| Formula | Case | Method | Remark | Hf 4f7/2 binding energy shift relative to the substrate peak [eV] | Hf 4f7/2 BE shift from the substrate line (initial-state part only) [eV] | Final-state relaxation term in BE(Hf 4f7/2) − BE(substrate Hf 4f7/2) [eV] |
|---|---|---|---|---|---|---|
| a-HfO₂ (6.7 OH/nm²) | surface Hf atom (bonded to 7 O, and to Cl of the adsorbate; 3.3 Å below the adsorbate-free surface's top heavy atom) beside intact adsorbed SiMe2Cl2, coverage = 0.84/nm2 | r2SCAN ΔSCF on r2SCAN+rVV10 geometries | its lab check passed, but had no case like this; one small patch, and a learned potential made the glass; at best metastable, as a reacted form is lower; a bond of the surface opens; less sure for a transition metal in a compound | 0.43 | 0.44 | -0.01 |